Simulation summary

* CrTa$_5$C$_3$Si$_3$ [Cm]: DFT (PBEsol) Cr-site bond length averaged over the 2 nearest neighbours 2.108 angstrom